| Formula | Symmetry | Theory | Result |
|---|---|---|---|
| Ag₃SnF₇ | Cm | r2SCAN meta-GGA | effective electron mass at 3° to the a* axis 0.42 m₀; electron effective mass along b 0.48 m₀; effective electron mass at 3° to the c direction 0.50 m₀ |
| C₁₆H₁₄O₇ | P-1 | r2SCAN+rVV10 | ΔE(VB1–VB2) 0.02 eV |